{"formula": "pristine TiN(100)", "case": "surface Ti atom (bonded to 5 N, and to Br of the adsorbate; level with the adsorbate-free surface's top heavy atom) beside reacted HBr (split into Br (on Ti) and H (on Ti)), coverage 0.86 per nm²", "xc": "r²SCAN+rVV10", "remark": "other products may be lower", "min. Ti-N bond distance [angstrom]": 2.13, "distance from Ti to its farthest bonded N neighbor [angstrom]": 2.17, "Ti–Br bond length to the adsorbate [angstrom]": 2.52}